With r2SCAN, we obtain for tungsten manganese carbide (W6Mn6C) (No. 227) a nearest neighbours (W–C) of 2.16 Å and a nearest neighbours (Mn–Mn) of 2.38 Å. With r2SCAN, we obtain for La3MgIn2 intermetallic (No. 123) an interband ε2 (0.5 eV) of 27, an interband ε2 (0.75 eV) of 33, an interband ε2 (1 eV) of 45, an interband ε2 (1.25 eV) of 40, an interband ε2 (1.5 eV) of 29 and an interband ε2 (2 eV) of 22.